First-principles data

formula; space group; case; theory; Seebeck coefficient at 300 K (doping 1e+18 per cm³) [μV/K]; Seebeck coefficient at 300 K (doping 1e+19 per cm³) [μV/K]; Seebeck coefficient at 300 K (doping 1e+20 per cm³) [μV/K]; Seebeck coefficient at 300 K (doping 1e+21 per cm³) [μV/K]
Ti2GeO6; No. 72; negative charge carriers (e⁻); HSE06 + spin-orbit coupling; -615; -418; -229; -105